First-principles data

formula; space group; theory; result
CrPt9Au2; P4/mmm; MACE-MPA-0 (machine-learned potential); volume per atom 15.7 Å3/atom
LiNbIrIn intermetallic; F-43m; PBEsol; "C44 103.9 GPa; Poisson's ratio νH in the Hill approximation 0.305; speed of sound (longitudinal, polycrystalline) 5.010 km s⁻¹; polycrystalline shear wave velocity 2.654 km s⁻¹; elastic-constant Debye temperature TD 353.8 K"